[r2SCAN on r2SCAN+rVV10 geometries] hydroxylated monoclinic HfO2(-111), with 2.3 terminal OH and 2.3 bridging OH per nm², surface Hf atom (bonded to 6 O, and to N of the adsorbate; 1.5 Å below the adsorbate-free surface's top heavy atom; one of 2 alike) beside intact adsorbed Mo(NtBu)2(NMe2)2, coverage 0.57 per nm²: Bader charge of Hf (ground state) = 2.65 e, Bader charge of Hf (with the core hole, counting its charge) = 2.77 e, range of the initial-state Hf 4f7/2 shifts over the like atoms (highest less lowest) = 0.23 eV
[r2SCAN on HSE06 geometries] HfSiO4 [I41/amd], Cu on Hf's site, charge +1, spin 2, about C1 symmetry (remark: a lower, rearranged state exists): net spin on all the Cu atoms = 1.02 electrons, net spin on all the Hf atoms = -0.02 electrons, net spin on all the O atoms = 3.02 electrons, net spin on all the Si atoms = -0.03 electrons
[r²SCAN] amorphous In-Ga-Zn-O (In:Ga:Zn = 3:2:1), Ga atom (bonded to 6 O; 3.74 Å from the defect) at an O vacancy holding one H (charge -1; as H on metal; the missing O was bonded to 2 In, 1 Ga and 1 Zn; nearest metals Ga at 1.9 Å, Zn at 2.1 Å, In at 2.2 Å, In at 2.4 Å and In at 3.6 Å) (remark: such values missed their lab check; a learned potential made the glass; it may ionize in a larger cell; metals trap two of the electrons, and in HSE06 such forms are almost never as stable as charge +1): quadrupole coupling C_Q of ⁷¹Ga = 14.6 MHz, field-gradient asymmetry η = 0.78
[HSE06] Nb on Mo's site beside O on Te's site in free-standing monolayer 2H-MoTe2 (remark: not checked against measurements): binding energy (positive if they attract) (between neutral defects) = 0.47 eV
[RPBE//rev-vdW-DF2] the reaction Ir(EtCp)(chd)* → Ir(EtCp)* + chd* on Ir(211) precovered with 7.7 CO per nm², 1.82 nm² cell, chd: 1,3-cyclohexadiene (remark: the barrier may be far too high, as the path may not begin at the reactant's lowest pose; the saddle has no imaginary mode on a rigid slab): energy of the transition state relative to the gas-phase reactant = 3.70 eV
[LAK on r2SCAN geometries] amorphous In-Zn oxide (In:Zn = 2:1), O atom (bonded to 4 In; 3.10 Å from the defect) at an O vacancy (charge +2; the missing O was bonded to 3 In; nearest metals In at 2.0 Å, In at 2.3 Å, Zn at 3.3 Å, In at 3.3 Å and In at 3.6 Å) (remark: such values missed their lab check; a learned potential made the glass; the structure isn't a minimum in HSE06; includes a lasting rearrangement of the glass): quadrupole coupling C_Q of ¹⁷O = -1.88 MHz
[r²SCAN] silicon carbide [F-43m], N substituting for Si at the Si core of a 30° Shockley partial, Burgers vector 1/6⟨112⟩, line along ⟨110⟩, glide plane (111), core structure: glide set, with its core atoms paired along the line, one defect per 12.3 Å of line (remark: this method missed its lab check in Si): binding energy to the dislocation (positive if they attract, Fermi level 0.49 eV above the valence band) = 2.92 eV, binding energy to the dislocation (positive if they attract, Fermi level 1.72 eV above the valence band) = 3.41 eV
[r²SCAN] platinum dialuminide [Fm-3m], cubic fluorite phase, [221] tensile loading, zero lateral and shear stresses (remark: past the first instability in r2SCAN): volume change (at 25% tensile strain) = 6.0 %, volume change (at 27.5% tensile strain) = 7.5 %, volume change (at 30% tensile strain) = 9.0 %, volume change (at 32.5% tensile strain) = 10.8 %
[optB88-vdW//rev-vdW-DF2] elementary step CH3CH2OH(ads) → CH2CH2OH(ads) + H(ads) on Mo(110) at a toluene precoverage of 1.1 nm⁻², simulation cell of 1.75 nm² in the surface plane (remark: the same calculation in rev-vdW-DF2 missed its lab check on clean surfaces' barriers; the clean surface's cell may differ in width): energy of the transition state less that on the clean surface, both relative to the gas = 0.15 eV
[PBEsol] Si self-diffusion along the Σ19 (331)[1-10] symmetric tilt grain boundary in diamond-cubic Si, in the 0 charge state (remark: not checked against measurements): activation energy including any defect formation (along [11-6]) = 3.42 eV
[r2SCAN on HSE06 geometries] aluminum nitride, substitutional Re on the Al site, charge -1, spin 5/2, about C3v symmetry, nucleus: N with 4 Al at 1.89 to 1.90 Å, 3.26 Å from the atom with the most spin: quadrupole coupling eQVzz/h of ¹⁴N = -0.09 MHz, net spin on the atom (in its Voronoi cell) = 0.025 electrons
[r2SCAN on HSE06 geometries] alpha-aluminium oxide, Ge–Zn complex (Ge(Al)–Zn(Al)), charge +1, spin 1/2, about C1 symmetry, nucleus: O with 3 Al at 1.86 to 1.95 Å and 1 Zn at 1.92 Å, 3.93 Å from the atom with the most spin (remark: in a test radical the isotropic part was over 25% off the all-electron value): isotropic ¹⁷O hyperfine coupling a = -28.2 MHz, axial ¹⁷O hyperfine coupling b (A∥ = a + 2b) = -26.5 MHz
[HSE06] InAl3As4 [P-43m], W on In's site, an ordered alloy: zero phonon line (hole capture at charge 0) = 1.25 eV, relaxation energy (hole capture at charge 0) = 0.18 eV, mean phonon energy (hole capture at charge 0) = 31 meV, lower bound on the Huang Rhys factor (hole capture at charge 0) = 5.8, classical barrier to nonradiative capture (hole capture at charge 0) = 1.55 eV, emission peak if radiative (hole capture at charge 0) = 1.06 eV
[TASK on r2SCAN geometries] InGaZnO4:V (R3m, 11.1% substitution on the Zn site, [V] = 1.4×10²¹ cm⁻³), layered Ga/Zn ordering, periodically repeated neutral impurities, r2SCAN lattice of the pure host crystal, spin-orbit coupling not included (remark: not checked against measurements): mean energy of the lowest majority-spin V d level in the conduction band (above the valence band edge) = 4.15 eV, bottom of the lowest majority-spin V d level in the conduction band (above the valence band edge) = 4.10 eV, top of the lowest majority-spin V d level in the conduction band (above the valence band edge) = 4.17 eV, filling of the lowest majority-spin V d level in the conduction band = 0.0 %, share on V of the lowest majority-spin V d level in the conduction band = 73 %
[B3LYP-D4/C-PCM with no outer waters] aqueous [Mn(C2H7O7P2)(H2O)4]⁺, octahedral, sextet, ligand bound by 2 phosphoryl O, protonated at alcohol O and phosphoryl O ×3; ligand, in any protonation state: 1-hydroxyethane-1,1-diphosphonate: O-H bond length of the most positive H = 0.975 Å, zero-point energy = 563.9 kJ/mol, coordination number of Mn = 6
[LC-ωPBE-D3(BJ)/SMD//B3LYP-D4] aqueous-phase hydrolysis of the Si-O linkage by H3O⁺ in the Si(OH)2F-OSi(OH)3 cluster representing SiO2, explicit solvation by 2 further H2O, 1 mol dm⁻³ etchant, by an associative mechanism (remark: this method missed its lab check; in ωB97M-V/SMD it lies below a neighboring minimum, so is no barrier from that side; probably too high, as the hydronium must stay beside the bond): Gibbs energy of the third transition state relative to the separated reactants (Si-O breaks and H transfer, 25 °C) = 79.2 kJ/mol